single aluminum atom on the (100) face of palladium by GGA-PBEsol → nearest-neighbor Pd distance at the saddle point of the minimum-barrier hop 2.30 angstrom, saddle-point height over the outermost atom of the clean surface, lowest-energy hopping path 1.77 angstrom, q_Bader(TS), lowest-barrier hop 1.15 e, unsigned Hirshfeld spin moment of the adatom in the transition state for the easiest hop 0.00 μ_B